First-principles data

Fe1 S1 Te1 (#31); revTPSS; electron effective mass: 0.41 electron masses
oP10-iron tetraboride, (010) surface, 7.9 Å thick film; r²SCAN+rVV10 (remark: doubtful: it includes the strain energy of another functional's geometry); surface energy: 4.00 J/m²
Ge5 Si1 (#8), H_i^{0} defect, in the germanium-rich limit, using a cell of 30 atoms; r²SCAN (remark: doubtful: it includes the strain energy of another functional's geometry); formation energy: 1.45 eV
phosphorus, isolated sheet; r²SCAN; electron affinity: 4.24 eV
zirconium oxide (#137), (100) surface, 10.8 Å thick film; r²SCAN (remark: doubtful: it includes the strain energy of another functional's geometry); surface energy: 1.29 J/m²; vs expt.: ZrO2 (tetragonal, P42/nmc): mean surface energy 0.9 J/m² (powder, nanostructure, surface enthalpy, nanocrystalline, area from XRD crystallite size, oxide melt solution calorimetry)
Br12 Li1 Na1 Nb2 (#7), S_Br defect (site 4 of 12), 1 out of 24; r²SCAN+D3(BJ) (remark: doubtful: it includes the strain energy of another functional's geometry); substitution energy: 1.99 eV
L10 NiCu (#123), (110) surface, 14.0 Å thick film; PW91 (remark: doubtful: it includes the strain energy of another functional's geometry); surface energy: 1.84 J/m²
rock-salt gallium(III) arsenide (#225); r²SCAN (remark: doubtful); density of states within about 0.4 eV of the Fermi level: 0.464 states/eV per atom
titanium mononitride, (001) surface, 19.1 Å thick film; GGA-PBEsol; work function: 3.06 eV; vs expt.: TiN (Fm-3m): work function 3.74 eV (approximate value)
MoRuN2 (P63/mmc), neutral Mo vacancy, 32-atom cell; r²SCAN; density of states within about 0.4 eV of the Fermi level: 0.671 states/eV per atom
Al1 Ga2 In1 O6 (#146), Sn_Ga defect (site 1 of 2), 1 out of 8; GGA-PBE; lattice constant a: 5.198 Å; lattice constant c: 13.76 Å; mean distance from the doped site to its 6 nearest neighbours: 2.110 Å; change in volume per atom: 2.987 %
Hf1 Si1 Ta1 (#46); GGA-PBEsol; volume: 16.9 Å³ per atom